First-principles data

| Compound | Space group | System | Functional | Remark | Result |
|---|---|---|---|---|---|
| β-Si3N4 | P63/m | interstitial C, charge +1, spin 1/2, about C1 symmetry, nucleus: N with 3 Si at 1.71 to 1.73 Å, 2.77 Å from the atom with the most spin | r2SCAN on HSE06 geometries | - | quadrupolar coupling constant C<sub>Q</sub> for nitrogen-14 -2.01 MHz; local spin population from Voronoi analysis 0.023 electrons |
| wurtzite AlN | P6<sub>3</sub>mc, no. 186 | Si dopant on a N site (SiN), charge +1, spin 1, about Cs symmetry, nucleus: N with 4 Al at 1.86 to 1.89 Å, 3.05 Å from the atom with the most spin | DD-PBE0 on HSE06 geometries | the sign means little, as η is near 1 | quadrupolar coupling constant C<sub>Q</sub> for nitrogen-14 0.44 MHz |